First-principles data

| Compound | Symmetry | Case | Method | Remark | Ionization energy [eV] |
|---|---|---|---|---|---|
| ScAgS2 | R3m | (11-20) surface, 7.4 Å film | RPBE | - | 5.54 |
| (11-20)-oriented Ca2Zn2S3Se surface | P3m1 | 10.4 Å thick film | LDA | - | 5.27 |
| 1T-SnSe2 | P-3m1 | two-dimensional (2D) nanosheet, 3-layer slab | HSE06 | - | 6.43 |
| SnGeSeTe | Pm | two-dimensional (2D) nanosheet, 1 monolayer | rev-vdW-DF2 | doubtful | 4.13 |
| (11-20)-oriented BeGeAs2 surface | R3m | 3.9 Å thick film | PBE | - | 5.35 |
| (010)-oriented Sn3Ge3SeS2Te3 surface | Cm | 18.6 Å thick film | revPBE | - | 4.33 |
| (100)-oriented GeSc2SeTe3 surface | Imm2 | 8.6 Å thick film | PW91 | - | 4.64 |
| (11-20)-oriented ZnSiN2 surface | R3m | 4.6 Å thick film | PBE | - | 5.55 |
| (001)-oriented rutile HfO2 surface | - | 8.0 Å thick film | PBE | - | 5.15 |
| (100)-oriented ScGaO3 surface | C2/m | 6.3 Å thick film | PBE | - | 6.63 |
| (11-20)-oriented SnSi3 surface | R3m | d_slab = 8.1 Å, hydrogen termination | LDA | - | 4.82 |
| (001)-oriented orthorhombic NaBF4 surface | - | 3.5 Å thick film | PBE+D3(BJ) | - | 9.06 |
| (110)-oriented ZrSSe surface | Imma | 10.7 Å thick film | HSE06@PBE | - | 6.27 |
| (11-20)-oriented ilmenite-type MgGeO3 surface | R-3 | 9.9 Å thick film | PBE0@PBE | - | 8.68 |
| (001)-oriented KNaTe surface | Pnma | 9.4 Å thick film | PBE | - | 3.48 |
| (11-20)-oriented PbSnTe2 surface | R-3m | 9.0 Å thick film | HSE06 | - | 4.83 |
| (0001)-oriented 4H-Ge surface | - | d_slab = 6.6 Å, hydrogen termination | HSE06 | - | 4.96 |
| 1T-PtSe2 | P-3m1 | sheet, 2 layers | LDA | - | 5.16 |
| (100)-oriented Al6P3As2Sb surface | C2 | 12.0 Å thick film | LAK | - | 5.58 |
| (10-10)-oriented InAlO3 surface | P6_3/mmc | 11.3 Å thick film | PBEsol | - | 5.65 |
| (10-10)-oriented 4H-SiC surface | - | d_slab = 8.0 Å, hydrogen termination | HSE03 | - | 5.53 |
| MoSTe | P-3m1 | two-dimensional (2D) nanosheet, 4-layer slab | PBE+D3(BJ) | - | 5.10 |
| In6Se5S | Cm | two-dimensional (2D) nanosheet, 1 monolayer | RPBE | doubtful | 6.01 |
| (001)-oriented ZrTiO4 surface | P2_1 | 5.1 Å thick film | PBEsol | - | 4.47 |